Computed values

Formula & Theory & Binding energy [eV] \\
\hline
three-coordinate oxygen vacancy neighboring tin and strontium in a 3 nm HfO$_{2}$ film with a 3 nm SiO$_{2}$ underlayer & DFT-HSE06 & 2.71 \\